DFT results

According to r²SCAN, Na₂Mg(SeO₄)₂·2H₂O in #2 (300 K) has a frequency below which phonons contribute 50% of κ_L in 100 nm grains of 63 1/cm and a frequency below which phonons contribute 90% of κ_L in 100 nm grains of 206 1/cm.